Ti2CuPd5 (space group I4/mmm)
functional: r2SCAN meta-GGA
remark: doubtful: the cell and its end members may not have kept one structure
energy of mixing from TiPd3 and TiCu3 in the Pm-3m structure: -1.108 meV/atom

TiCu2Pd (space group P4/mmm)
functional: r2SCAN meta-GGA
remark: doubtful: the cell and its end members may not have kept one structure
energy of mixing from TiPd3 and TiCu3 in the Pm-3m structure: 6.449 meV/atom